P63mc BeO(11-20) on Fm-3m RbBr(110)
functional: r2SCAN+rVV10 with HSE06 band edges
valence offset (film less substrate): -1.45 eV
conduction offset (film less substrate): 2.78 eV

a-Al2O3 with a Pt3Nb metal gate
functional: r²SCAN
remark: a learned potential made the glass; this method failed a lab check: effective work function on HfO₂
effective work function: 4.90 eV

orthorhombic CdP2(110) on top of hexagonal WSe2(0001)
functional: r2SCAN+rVV10
work of separation: 0.357 J/m²
shortest distance across: 2.96 Å
interface dipole: 0.228 eV

(1 0 0)-oriented bcc V surface
functional: r²SCAN
surface energy: 2.6 J/m2
observed: V (bcc, Im-3m): mean surface energy 2.5 J/m²

tetragonal AgAlTe2(101) covered by cubic Ag(111)
functional: r2SCAN+rVV10 with HSE06 band edges
remark: this method failed a lab check: a barrier's change between two metals on one substrate
electron barrier: 1.05 eV
hole barrier: 0.917 eV

F-43m ZnTe(110) on P21/c HfO2(10-1)
functional: r2SCAN+rVV10 with HSE06 band edges
valence offset (film less substrate): 2.33 eV
conduction offset (film less substrate): -1.30 eV

F-43m NiMnSb(110) on Fm-3m LaMg3(110)
functional: r2SCAN+rVV10
work of separation: 2.28 J/m²
shortest distance across: 2.55 Å
contact potential: 0.887 eV

cubic PbS(110) deposited on cubic Y2O3(110)
functional: r2SCAN+rVV10 with HSE06 band edges
valence offset (film less substrate): 2.30 eV
conduction offset (film less substrate): -2.93 eV